HSE06 predicts that an N vacancy with added H near the interface of HfO2 on GaN(0001) (1.5 Å into the GaN from interface 1, the Ga face, (0001), of GaN against HfO2) (remark: one site in one model; the defect moves or rebonds away from this site; includes a wider rearrangement of the stack; its depth differs with its charge; not checked against measurements) has an E_bind(H) (isolated-atom reference, exothermic positive, EF = E_CBM of GaN) of 1.25 eV.
r²SCAN gives Sb-site C at the 30° Ga-core Shockley partial in GaSb (F-43m, no. 216) (Burgers vector 1/6⟨112⟩, line along ⟨110⟩, glide plane (111), core structure: glide set, with its core atoms paired along the line, one defect per 17.3 Å of line) a nearest-neighbour distance of C in the bulk, charge state -1 of 2.07 Å and a Löwdin atomic charge on C in the bulk (q = -1) of -0.71 e.
RPBE//r2SCAN+rVV10 gives the ligand transfer F* + Hhfac → hfac* + HF, which hands hfac to a top Ca atom (originally bonded to 7 F) on (111) CaF2 surface (surface unit cell of 1.52 nm²) (remark: r2SCAN+rVV10 missed its lab check on barriers; a higher saddle may lie on the way; a lower path may exist; no saddle was found) a max_(i<j) (Ej − Ei) along the reaction path, including desorption of 1.06 eV.
optB88-vdW on rev-vdW-DF2 geometries gives an ordered monolayer of the carboxylic acid C8H8O2 (R-COOH → RCOO* + ½ H2, R = benzyl) on bare Cu(111) (4.55 molecules per nm², 2 per cell) (remark: this kind of calculation missed its lab check; such changes were mostly too negative; noisy by about 0.05 eV) a work function shift relative to the uncoated surface of -0.76 eV.
HSE06 gives Al on C's site next to Sn on C's site in C (Fd-3m) (charge 0, spin 1/2, about Cs symmetry, nucleus: C with 4 C at 1.52 to 1.55 Å, 4.19 Å from the atom with the most spin) a smallest-magnitude principal value of the ¹³C hyperfine tensor of 12.9 MHz, a middle principal component of the carbon-13 HFC tensor (ordered by magnitude) of 13.3 MHz, a principal ¹³C hyperfine coupling constant of largest magnitude of 16.6 MHz and a core polarisation term of the ¹³C isotropic HFCC of -0.50 MHz.
r2SCAN+rVV10 predicts that a bilayer of α-In2Se3-type Ga2Te3 (fourfold side down) in AbBcA BaAcB stacking (sites lettered from the bottom, anions in capitals) (remark: rough, as the gap is nearly or fully closed; a layer's own planes slip at some shifts, so it may keep its form only by symmetry) has an interlayer spacing d (between the facing atomic planes) of 3.462 Å, an in-plane rigid-layer mode frequency of 10.7 cm-1 and an interlayer breathing frequency ωLB in the rigid-layer model of 19.0 cm-1.
CCSD(T) with measured sublimation enthalpies and rev-vdW-DF2's formation energy of the solid predicts that the reaction ScCp2Cl(g) + 4 Al(C2H5)3(g) → Al3Sc(s) + AlCl(g) + 2 CpH(g) + 12 C2H4(g) + 5 H2(g) has a ΔHr at 298 K of 12.31 eV.
all-electron r2SCAN ΔSCF on r2SCAN+rVV10 geometries gives an F atom (bonded to C; one of 2 alike) of gaseous difluorocarbene (CF2) (free molecule) a F 1s core-electron binding energy shift (ΔCEBE) relative to F bound to H in an isolated HF molecule of 1.17 eV.
rev-vdW-DF2 gives cleavage of Ni(CH2CHCH2)2* into Ni(CH2CHCH2)(CH2CCH2)* + H* on a δ-Ni2Si(100) slab (cell axes b < a < c) terminated by Ni and pre-covered by 5.7 Cl per nm² (1.05 nm² surface supercell) (remark: the layer rearranges into a higher form than its reference, and a lower one may exist; DFT didn't follow the whole path) a length of the breaking C-H bond in the transition state of 1.71 Å, a transition-state imaginary-mode wavenumber with immobile slab atoms, sign dropped of 797 cm-1, a net Bader charge of the adsorbate at the transition state of -0.43 e and a change in forward activation energy on including zero-point energy of -0.15 eV.
G0W0@ωB97X-D3(BJ)//ωB97X-D3(BJ) predicts that gaseous TeH(NEt2) (name: (diethylamido)hydridotellurium) (remark: not checked against measurements) has an ionisation energy of occupied level 8, counted from the highest, degenerate levels grouped of 14.5 eV, an ionisation energy of occupied level 9, counted from the highest, degenerate levels grouped of 15.5 eV, an ionisation energy of occupied level 10, counted from the highest, degenerate levels grouped of 15.9 eV, an ionisation energy of occupied level 11, counted from the highest, degenerate levels grouped of 18.3 eV, an ionisation energy of occupied level 12, counted from the highest, degenerate levels grouped of 20.5 eV and an ionisation energy of occupied level 13, counted from the highest, degenerate levels grouped of 20.6 eV.
TASK on r2SCAN+rVV10 geometries predicts that 2H-WSe2 (P63/mmc) with S on 6.25% of the Se sites (2.0×10²¹ cm⁻³) (bulk layered crystal, periodic array of neutral dopants, at the undoped r2SCAN+rVV10 lattice, no spin-orbit coupling) (remark: not checked against measurements) has a valence-band shift ΔEv relative to the undoped crystal, aligned at the host cores of 0.016 eV, a valence-band-edge spectral weight after doping of 100 % and a S contribution to the valence band maximum of 2.4 %.
r²SCAN gives an In atom (with a share of the trapped electrons; neighbours O at 2.08, 2.23, 2.29 and 2.34 Å; nearest metal In at 2.87 Å; 2.04 Å from the defect) at an O vacancy holding one H (charge -1; as H on metal; the missing O was bonded to 4 In; nearest metals In at 2.0 Å, In at 2.1 Å, In at 2.3 Å, In at 2.4 Å and In at 3.8 Å) in amorphous In-Ga oxide (In:Ga = 1:1) (remark: not checked against measurements; a learned potential made the glass; it may ionize in a larger cell; metals trap two of the electrons, and in HSE06 such forms are almost never as stable as charge +1; without the cell's charged background, about 0.2 eV higher per unit of positive charge; with the core hole its sign may differ) an In 1s binding energy shift in the initial-state approximation, relative to the In mean in the pristine film of -0.17 eV and an In 1s binding energy shift without final-state effects, relative to the same atom in the absence of the defect of -0.12 eV.
DD-PBE0 on HSE06 geometries predicts that a Rh substitutional on Sn in rutile SnO2 (P42/mnm, no. 136) (charge +1, spin 1, about D2h symmetry, nucleus: Sn with 6 O at 2.06 to 2.07 Å, 4.77 Å from the atom with the most spin, mean of 4 alike) (remark: the isotropic part lacks core polarization) has an isotropic component of the tin-119 hyperfine tensor of 2.27 MHz and an anisotropic ¹¹⁹Sn hyperfine coupling constant b (A∥ = a + 2b) of -0.24 MHz.
r²SCAN gives an unsupported 1.13-nm-thick nanosheet with (112) faces, made of NbAs (I41md, no. 109) (10 atomic layers thick, inequivalent surfaces, Nb-terminated top covered by an ordered nitrogen overlayer at 3.2 atoms nm⁻²) (remark: magnetic here, unlike the bulk, perhaps spuriously) a relaxed interlayer spacing d_1,2 (layers numbered from the top) of 0.354 Å, a relaxed interlayer spacing d_2,3 (layers numbered from the top) of 1.942 Å and a relaxed interlayer spacing d_3,4 (layers numbered from the top) of 0.386 Å.
rev-vdW-DF2 gives the band of the Si-O stretch of OH bonded to Hf and Si (one mode per cell) at the reacting site after the step O-H* + Hf(OEt)4 → O-Hf(OEt)3* + EtOH on α-cristobalite SiO2(101) with 4.9 single silanols per nm² (1.6 nm² cell) (remark: the product may have lower forms) a mean bond length ⟨r⟩ of the stretching bonds of 1.661 Å.
r2SCAN+rVV10 gives the reaction Si-H* + LaCp3 → Si-La(C5H5)2* + CpH (ligand exchange on a hydrogen-ended surface) on Si(100)-(2×1), with one H on each dimer atom (1.18 nm² cell) (remark: its k-points omit Γ, so the gap may be too wide) an E_HOMO (slab, vs. vacuum, before reaction) of -5.25 eV, a position of the initial slab's lowest empty electronic state relative to E_vac of -3.56 eV and an E_HOMO − E_vac of the slab after the reaction step with any gaseous product removed of -4.58 eV.
optB88-vdW//rev-vdW-DF2 predicts that the dissociation of adsorbed SiH4 into adsorbed SiH3 and H on F-covered, Si-terminated tetragonal MoSi2(112) (16.9 F nm⁻²) (1.24 nm² surface supercell) (remark: not checked against measurements; the surface itself rearranges; the layer rearranges into a higher form than its reference, and a lower one may exist; the layer has a lower arrangement that the search missed; may include a further rebuilding of the surface) has a ΔEr (each adsorbed species calculated separately) of 0.61 eV.
LAK on r2SCAN geometries predicts that MgZnO2, Pmc2₁ phase, with 12.5% of Mg replaced by Al (2.6 × 10^21 cm^-3) (periodically doped ordered alloy, neutral impurities, r2SCAN cell parameters from before doping, excluding SOC) (remark: not checked against measurements) has a Fermi level position above the CBM (pristine host, same electron density, compensating jellium) of 1.561 eV.
r²SCAN gives solute Ti atoms in NbSi2 (P6222, no. 180) (chemical-potential range limited by precipitation of the pure elements or by vacancies forming spontaneously, without other compounds as competing phases) (remark: this method missed its lab check; this route is in doubt) a Q (V_Nb mechanism, equilibrium, Nb-rich, from the most stable site) of 8.66 eV and an activation energy for Nb-vacancy-mediated diffusion at equilibrium under Si-rich conditions, referenced to the most stable site of 7.06 eV.
PBEsol on HSE06 geometries predicts that an Al substitutional on In adjacent to an Al substitutional on In in cubic In2O3 (charge +1, spin 1/2, on the In site with 6 O at a mean 2.18 Å and the In site with 6 O at a mean 2.19 Å, about C1 symmetry, nucleus: In with 6 O at 2.17 to 2.22 Å, 3.88 Å from the atom with the most spin) (remark: the isotropic part lacks core polarization) has an A_iso(¹¹⁵In) of -39.3 MHz and an axial hyperfine parameter b for indium-115 (with A∥ = a + 2b) of 2.65 MHz.
PBEsol on HSE06 geometries gives a C substitutional on O adjacent to an Y substitutional on Zr in monoclinic ZrO2 (charge +2, spin 1/2, on the O site with 3 Zr at a mean 2.09 Å, about C1 symmetry, nucleus: Y with 6 O at 2.15 to 2.30 Å and 1 C at 2.67 Å, part of the defect, 2.67 Å from the atom with the most spin) (remark: the isotropic part lacks core polarization) an A_iso(⁸⁹Y) of 1.40 MHz and an anisotropic ⁸⁹Y hyperfine parameter b (A∥ = a + 2b) of -0.26 MHz.
HSE06 gives near-interface O vacancy in SiO2/Si(110) (a-SiO2 side, 3.4 Å from interface 2, site with 2 Si nearest neighbors) (remark: one site in one model; one charge is only metastable; its rebonding leaves an atom further out short of a bond; this method missed its lab check) an ε(+2/0) − E_VBM, Si of -0.19 eV, a trap depth below the Si conduction band, +2/0 transition of 1.32 eV, a Fermi level above the amorphous SiO2 VBM at which charge states +2 and 0 have equal formation energy of 3.40 eV and an E_CBM(a-SiO2) − ε(+2/0) of 4.07 eV.
r²SCAN predicts that a Zn atom (bonded to 4 O at 1.96 to 2.05 Å) in amorphous In-Zn-O with In:Zn = 1:1 (defect-free quenched configuration #6) (remark: such values missed their lab check; a learned potential made the glass) has a QCC C_Q for Zn-67 of 14.9 MHz and a ηQ of 0.42.
PBEsol on r2SCAN+rVV10 geometries predicts that a shorted capacitor of wurtzite AlN (0001) between TiC(110) electrodes (8 cation planes thick, rock-salt TiC strained to fit the film, single domain) (remark: the same calculation in r2SCAN+rVV10 missed its lab check; an electrode reconstructed; an interface reacted; includes any change in the interface's bonding) has a switching-induced shift of the electron injection barrier (P away from minus toward the electrode) of 0.39 eV.